crystal  system  method  remark  result
Cl-passivated Si(001)-(2×1) with +3.0% biaxial in-plane strain  reaction SiCl2(g) + Cl* → SiCl3* (insertion in a surface bond) at a surface Si atom, 2.51 nm² slab cell  transition-state theory on HSE06-D3(BJ)//r2SCAN+rVV10  not checked against measurements  log₁₀ of the rate of crossing the barrier from the gas, per free site, in s⁻¹, at p = 1 Torr and T = 400 °C 1.3; log₁₀ of the rate of crossing the barrier from the gas, per free site, in s⁻¹, at p = 1 Torr and T = 600 °C 1.3; log₁₀ of the rate of crossing the barrier from the gas, per free site, in s⁻¹, at p = 1 Torr and T = 800 °C 1.4; log₁₀ of the rate of crossing the barrier from the gas, per free site, in s⁻¹, at p = 1 Torr and T = 1000 °C 1.5; common logarithm of the rate constant in s⁻¹ for the adsorbed reactant to cross the barrier at 400 °C 9.6; common logarithm of the rate constant in s⁻¹ for the adsorbed reactant to cross the barrier at 600 °C 10.0
α-cristobalite SiO2(101) with 4.9 single silanols per nm²  etch step (*O)SiF3 + CHF3(g) → *OCHF2 + SiF4(g) (CHF3 breaking the last Si-O back bond; once the site has reacted with 2 HF), 1.63 nm² cell  transition-state theory on r2SCAN+rVV10  this method missed its lab check on barriers  base-10 logarithm of the reaction rate in s⁻¹ per unoccupied site, starting from the gaseous reactant at 1 Torr and 25 °C -35.4; base-10 logarithm of the reaction rate in s⁻¹ per unoccupied site, starting from the gaseous reactant at 1 Torr and 250 °C -20.3; base-10 logarithm of the reaction rate in s⁻¹ per unoccupied site, starting from the gaseous reactant at 1 Torr and 600 °C -12.1; log10 of the rate constant in s⁻¹ for passage from the adsorbed state through the TS at 25 °C -30.7; log10 of the rate constant in s⁻¹ for passage from the adsorbed state through the TS at 250 °C -13.3; log10 of the rate constant in s⁻¹ for passage from the adsorbed state through the TS at 600 °C -4.0